Computed values

Ni7SnP2(116) surface [I4/mmm] by RPBE -> RPBE molecular adsorption energy of CO -1.75 eV
Fe2Co3Ge(10-12) surface [P-3m1] by RPBE -> RPBE molecular adsorption energy of CO -1.47 eV